We ran N12 on Ni1 Pt2 V1 in No. 22 and found that its calculated band gap is 0.00 eV.
When a (110)-oriented anatase-type ZrO$_{2}$ surface (7.1-Å-thick slab) is calculated with r²SCAN, the E$_{surf}$ is 1.79 J m⁻². In the lab, ZrO2 (monoclinic, P21/c) shows a mean surface energy of 2.9 J/m² (surface enthalpy, hydrated surface, averaged over facets, calorimetry on nanoparticles).
We ran r²SCAN+rVV10 on hexagonal Ni$_{3}$N and found that its average DOS within approximately ±0.4 eV of the Fermi level is 0.644 states/eV per atom.
We ran HSE on a (11$\bar{2}$0)-oriented Bi1 O6 Sc1 Sr2 surface in No. 148 (11.6-Å-thick slab) and found that its average nearest-neighbour interatomic distance is 2.111 Å, its distance between the top and bottom atomic planes of the slab is 10.94 Å and its shortest interatomic distance is 1.885 Å.
When a neutral P vacancy (site 1 of 7) in Al3 Ga1 In3 P7 in No. 8 (supercell of 42 atoms) is calculated with r²SCAN+D3(BJ) (remark: doubtful), the total spin moment per cell is 1 Bohr magnetons.
We ran r²SCAN on In4Ga2N5As in P1 and found that its average DOS within approximately ±0.4 eV of the Fermi level is 0.072 states/eV per atom.
We ran GGA-PBEsol on Ag3 Au1 In1 in No. 160 and found that its V/N is 17.9 Å3/atom.
When ordered Mg$_{0.625}$Zn$_{0.375}$O in No. 10 is calculated with B1WC, the calculated largest eigenvalue gap in the neighborhood of the Fermi level is 4.467 eV and the calculated energy gap between occupied and unoccupied states is 4.467 eV.
We ran SevenNet-l3i5+D3(BJ) (machine-learned potential) on Gd substituting for W in 2H-WS2 in P63/mmc (1 in 8) and found that its ΔE$_{sub}$ is -0.06 eV.
When MoSn5 in I4/mcm is calculated with r²SCAN, the V/N is 23.7 Å3/atom.
When a (010)-oriented Pd5 Se1 surface in No. 12 (6.5-Å-thick slab) is calculated with HSE, the average DOS within approximately ±0.2 eV of the Fermi level is 0.471 states/eV per atom.
We ran LDA on a neutral La vacancy (site 2 of 2) in La5AlSe8 in I-4 (28-atom cell, from the pure elements) (remark: doubtful: it includes the strain energy of another functional's geometry) and found that its formation energy E$_{f}$ is 3.51 eV.